We ran r²SCAN+rVV10 on a (10-10)-oriented surface of Ga4LaNiRh2 (No. 166) (6.0-Å-thick slab) (remark: doubtful: it includes the strain energy of another functional's geometry) and found that its surface energy is 1.78 J/m².
When a (100)-oriented surface of Se4SnY5 (No. 87) (9.2-Å-thick slab) is calculated with PBEsol, the surface energy is 0.81 J/m².
We ran PET-OMAD-S (machine-learned potential) on a (110)-oriented surface of IrTaTi2 (No. 123) (8.7-Å-thick slab) and found that its surface energy is 2.13 J/m².
When a (11-20)-oriented surface of In2N2Sr (No. 194) (3.5-Å-thick slab) is calculated with LDA (remark: doubtful: it includes the strain energy of another functional's geometry), the surface energy is 0.97 J/m².